{"formula": "Sn7GeO16", "sg": "Immm", "xc": "r²SCAN", "static dielectric constant κ": 12}
{"formula": "Gd2O4Zn", "sg": "C2/m", "xc": "r2SCAN and HSE06", "static dielectric constant κ": 19}
{"formula": "cubic O2Zn", "xc": "r²SCAN", "static dielectric constant κ": 10}
{"formula": "SrZnV2O7", "sg": "P21/c", "xc": "r²SCAN", "static dielectric constant κ": 10}
{"formula": "CoMgMnO4", "sg": "P2/m", "xc": "r2SCAN+U and HSE06", "static dielectric constant κ": 11}
{"formula": "La3AsS6", "sg": "Cmc21", "xc": "r2SCAN and r2SCAN+rVV10", "static dielectric constant κ": 13}
{"formula": "O7SnV2", "sg": "Pa-3", "xc": "r²SCAN", "static dielectric constant κ": 9}
{"formula": "Cu2In2MgS5", "sg": "Cm", "xc": "r²SCAN", "static dielectric constant κ": 10}